{"formula": "cubic TaBe2", "sg": "Fd-3m", "case": "point defect Mo_Ta, 1 in 8", "xc": "PBEsol", "substitution energy [eV]": -0.5}
{"formula": "orthorhombic W3NbSe8", "sg": "Pmm2", "case": "point defect Mo_W (site 3 of 3), 1 in 6", "xc": "MACE-MPA-0 (machine-learned potential)", "remark": "doubtful: it includes the strain energy of another functional's geometry", "substitution energy [eV]": -0.3}
{"formula": "WMo3S8", "sg": "Imm2", "case": "Fe substituting for Mo (site 1 of 2), 1 in 6", "xc": "r2SCAN+D3(BJ)", "substitution energy [eV]": 3.3}
{"formula": "rhombohedral Li2Si", "sg": "R-3m", "case": "point defect Zn_Li (11-fold site), 1 in 16", "xc": "PET-MAD-S 1.6 (machine-learned potential)", "substitution energy [eV]": 0.5}
{"formula": "rhombohedral SnZnO3", "sg": "R3c", "case": "point defect Sb_Zn, 1 in 8", "xc": "PBE+D3(BJ)", "remark": "doubtful: it includes the strain energy of another functional's geometry", "substitution energy [eV]": 2.5}
{"formula": "Li2TaNbO6", "sg": "R3", "case": "Cd substituting for Li (site 2 of 2), 1 in 8", "xc": "MACE-MPA-0 (machine-learned potential)", "substitution energy [eV]": 2.8}
{"formula": "rhombohedral GaInSSe", "sg": "R3m", "case": "point defect N_S (next to 3 In), 1 in 8", "xc": "rev-vdW-DF2", "substitution energy [eV]": 2.7}
{"formula": "RbKAl2F8", "sg": "Cmmm", "case": "Ga substituting for Al, 1 in 4", "xc": "PBEsol", "substitution energy [eV]": 3.7}